- neutral Be atom interacting with a neutral Ni atom in vacuum, most stable electronic state found within the spin-unrestricted approach: scalar-relativistic Hartree-Fock (remark: unlike r2SCAN's) number of unpaired electrons (nα − nβ) at r = 0.7 Å 2, number of unpaired electrons (nα − nβ) at r = 1.2 Å 2, number of unpaired electrons (nα − nβ) at r = 1.3 Å 2, number of unpaired electrons (nα − nβ) at r = 1.4 Å 2, number of unpaired electrons (nα − nβ) at r = 1.5 Å 2, number of unpaired electrons (nα − nβ) at r = 1.6 Å 2
- neutral Ga atom interacting with a neutral Nb atom in vacuum, most stable electronic state found within the spin-unrestricted approach: scalar-relativistic r2SCAN number of unpaired electrons (nα − nβ) at r = 0.7 Å 2, number of unpaired electrons (nα − nβ) at r = 0.8 Å 2, number of unpaired electrons (nα − nβ) at r = 0.9 Å 2, number of unpaired electrons (nα − nβ) at r = 1 Å 2, number of unpaired electrons (nα − nβ) at r = 1.1 Å 2, number of unpaired electrons (nα − nβ) at r = 1.2 Å 2
- neutral He atom interacting with a neutral La atom in vacuum, most stable electronic state found within the spin-unrestricted approach: scalar-relativistic PBE0 (remark: unlike r2SCAN's) number of unpaired electrons (nα − nβ) at r = 3 Å 1, number of unpaired electrons (nα − nβ) at r = 3.25 Å 1
- an isolated pair of neutral Ti and Cs atoms, lowest electronic state found, spin-unrestricted: scalar-relativistic r2SCAN (remark: spin-contaminated, so the true ground state's may differ) number of unpaired electrons (nα − nβ) at r = 0.4 Å 1
- neutral Cr atom interacting with a neutral Rh atom in vacuum, most stable electronic state found within the spin-unrestricted approach: scalar-relativistic r2SCAN (remark: spin-contaminated, so the true ground state's may differ) number of unpaired electrons (nα − nβ) at r = 1.8 Å 3, number of unpaired electrons (nα − nβ) at r = 2 Å 3
- neutral H atom interacting with a neutral Ba atom in vacuum, most stable electronic state found within the spin-unrestricted approach: scalar-relativistic LDA (remark: unlike r2SCAN's) number of unpaired electrons (nα − nβ) at r = 0.05 Å 1, number of unpaired electrons (nα − nβ) at r = 0.07 Å 1
- neutral Cl atom interacting with a neutral Y atom in vacuum, most stable electronic state found within the spin-unrestricted approach: scalar-relativistic LDA (remark: unlike r2SCAN's) number of unpaired electrons (nα − nβ) at r = 1 Å 2, number of unpaired electrons (nα − nβ) at r = 1.1 Å 2, number of unpaired electrons (nα − nβ) at r = 1.2 Å 2, number of unpaired electrons (nα − nβ) at r = 1.3 Å 0.00
- neutral W atom interacting with a neutral Os atom in vacuum, most stable electronic state found within the spin-unrestricted approach: scalar-relativistic Hartree-Fock (remark: unlike r2SCAN's) number of unpaired electrons (nα − nβ) at r = 0.45 Å 0.00, number of unpaired electrons (nα − nβ) at r = 0.9 Å 4, number of unpaired electrons (nα − nβ) at r = 1 Å 4, number of unpaired electrons (nα − nβ) at r = 1.1 Å 4, number of unpaired electrons (nα − nβ) at r = 1.2 Å 4
- neutral Si atom interacting with a neutral Ar atom in vacuum, most stable electronic state found within the spin-unrestricted approach: scalar-relativistic PBE0 (remark: unlike r2SCAN's) number of unpaired electrons (nα − nβ) at r = 0.45 Å 2, number of unpaired electrons (nα − nβ) at r = 0.5 Å 2, number of unpaired electrons (nα − nβ) at r = 0.6 Å 2, number of unpaired electrons (nα − nβ) at r = 0.7 Å 2, number of unpaired electrons (nα − nβ) at r = 0.8 Å 2
- neutral V atom interacting with a neutral Te atom in vacuum, most stable electronic state found within the spin-unrestricted approach: scalar-relativistic MP2 (remark: unlike r2SCAN's) number of unpaired electrons (nα − nβ) at r = 1.1 Å 1, number of unpaired electrons (nα − nβ) at r = 1.4 Å 3
- neutral N atom interacting with a neutral Pb atom in vacuum, most stable electronic state found within the spin-unrestricted approach: scalar-relativistic r2SCAN number of unpaired electrons (nα − nβ) at r = 1.1 Å 1, number of unpaired electrons (nα − nβ) at r = 1.2 Å 1, number of unpaired electrons (nα − nβ) at r = 1.3 Å 1, number of unpaired electrons (nα − nβ) at r = 1.4 Å 1, number of unpaired electrons (nα − nβ) at r = 1.5 Å 1, number of unpaired electrons (nα − nβ) at r = 1.6 Å 1
- an isolated pair of neutral Li and K atoms, lowest electronic state found, spin-unrestricted: scalar-relativistic r2SCAN number of unpaired electrons (nα − nβ) at r = 2 Å 0.00, number of unpaired electrons (nα − nβ) at r = 2.2 Å 0.00, number of unpaired electrons (nα − nβ) at r = 2.4 Å 0.00, number of unpaired electrons (nα − nβ) at r = 2.6 Å 0.00, number of unpaired electrons (nα − nβ) at r = 2.8 Å 0.00
- neutral Te atom interacting with a neutral Pb atom in vacuum, most stable electronic state found within the spin-unrestricted approach: scalar-relativistic Hartree-Fock (remark: unlike r2SCAN's) number of unpaired electrons (nα − nβ) at r = 0.45 Å 4, number of unpaired electrons (nα − nβ) at r = 0.7 Å 4, number of unpaired electrons (nα − nβ) at r = 0.9 Å 2
- an isolated pair of neutral Cr and Hf atoms, lowest electronic state found, spin-unrestricted: scalar-relativistic r2SCAN number of unpaired electrons (nα − nβ) at r = 0.7 Å 0.00, number of unpaired electrons (nα − nβ) at r = 0.8 Å 0.00, number of unpaired electrons (nα − nβ) at r = 0.9 Å 0.00, number of unpaired electrons (nα − nβ) at r = 1 Å 0.00, number of unpaired electrons (nα − nβ) at r = 1.1 Å 0.00, number of unpaired electrons (nα − nβ) at r = 1.2 Å 0.00
- neutral Li atom interacting with a neutral Cs atom in vacuum, most stable electronic state found within the spin-unrestricted approach: scalar-relativistic PBE0 (remark: unlike r2SCAN's) number of unpaired electrons (nα − nβ) at r = 1.6 Å 0.00, number of unpaired electrons (nα − nβ) at r = 1.8 Å 0.00, number of unpaired electrons (nα − nβ) at r = 2 Å 0.00
- an isolated pair of neutral K and Tc atoms, lowest electronic state found, spin-unrestricted: scalar-relativistic r2SCAN number of unpaired electrons (nα − nβ) at r = 0.6 Å 0.00, number of unpaired electrons (nα − nβ) at r = 0.7 Å 0.00, number of unpaired electrons (nα − nβ) at r = 0.8 Å 0.00, number of unpaired electrons (nα − nβ) at r = 0.9 Å 0.00, number of unpaired electrons (nα − nβ) at r = 1 Å 2, number of unpaired electrons (nα − nβ) at r = 1.1 Å 2
- neutral Ca atom interacting with a neutral Nb atom in vacuum, most stable electronic state found within the spin-unrestricted approach: scalar-relativistic MP2 (remark: unlike r2SCAN's) number of unpaired electrons (nα − nβ) at r = 1.6 Å 1, number of unpaired electrons (nα − nβ) at r = 1.8 Å 1
- neutral Mg atom interacting with a neutral Cr atom in vacuum, most stable electronic state found within the spin-unrestricted approach: scalar-relativistic LDA (remark: unlike r2SCAN's) number of unpaired electrons (nα − nβ) at r = 1.1 Å 2, number of unpaired electrons (nα − nβ) at r = 1.3 Å 2, number of unpaired electrons (nα − nβ) at r = 1.6 Å 4
- an isolated pair of neutral Kr and Lu atoms, lowest electronic state found, spin-unrestricted: scalar-relativistic r2SCAN number of unpaired electrons (nα − nβ) at r = 0.8 Å 1, number of unpaired electrons (nα − nβ) at r = 0.9 Å 1, number of unpaired electrons (nα − nβ) at r = 1 Å 1, number of unpaired electrons (nα − nβ) at r = 1.1 Å 1, number of unpaired electrons (nα − nβ) at r = 1.2 Å 3, number of unpaired electrons (nα − nβ) at r = 1.3 Å 1
- neutral Y atom interacting with a neutral I atom in vacuum, most stable electronic state found within the spin-unrestricted approach: scalar-relativistic MP2 (remark: unlike r2SCAN's) number of unpaired electrons (nα − nβ) at r = 1.5 Å 2, number of unpaired electrons (nα − nβ) at r = 1.6 Å 0.00
- neutral Si atom interacting with a neutral Pt atom in vacuum, most stable electronic state found within the spin-unrestricted approach: scalar-relativistic Hartree-Fock (remark: unlike r2SCAN's) number of unpaired electrons (nα − nβ) at r = 1.2 Å 2
- an isolated pair of neutral P and Lu atoms, lowest electronic state found, spin-unrestricted: scalar-relativistic r2SCAN number of unpaired electrons (nα − nβ) at r = 0.25 Å 2, number of unpaired electrons (nα − nβ) at r = 0.3 Å 2, number of unpaired electrons (nα − nβ) at r = 0.35 Å 2, number of unpaired electrons (nα − nβ) at r = 0.4 Å 2, number of unpaired electrons (nα − nβ) at r = 0.45 Å 2, number of unpaired electrons (nα − nβ) at r = 0.5 Å 2
- neutral Na atom interacting with a neutral Mg atom in vacuum, most stable electronic state found within the spin-unrestricted approach: scalar-relativistic r2SCAN number of unpaired electrons (nα − nβ) at r = 0.35 Å 1, number of unpaired electrons (nα − nβ) at r = 0.4 Å 1, number of unpaired electrons (nα − nβ) at r = 0.45 Å 1, number of unpaired electrons (nα − nβ) at r = 0.5 Å 1, number of unpaired electrons (nα − nβ) at r = 0.6 Å 3, number of unpaired electrons (nα − nβ) at r = 0.7 Å 1
- neutral N atom interacting with a neutral Zn atom in vacuum, most stable electronic state found within the spin-unrestricted approach: scalar-relativistic r2SCAN number of unpaired electrons (nα − nβ) at r = 0.9 Å 1, number of unpaired electrons (nα − nβ) at r = 1 Å 1, number of unpaired electrons (nα − nβ) at r = 1.1 Å 1, number of unpaired electrons (nα − nβ) at r = 1.2 Å 1, number of unpaired electrons (nα − nβ) at r = 1.3 Å 1, number of unpaired electrons (nα − nβ) at r = 1.4 Å 1